Calculated properties

Calculations on Ge₂S₃ [Cmcm] with r2SCAN+rVV10 yield a net magnetization of 0.00 μ_B/atom.